Calculated properties

Tc5Si3 in I4/mcm, (211) surface by r2SCAN → γ_surf 2.32 J m⁻²
YPt₂Si in Pnma, (201)-oriented surface by r2SCAN → γ_surf 1.48 J m⁻²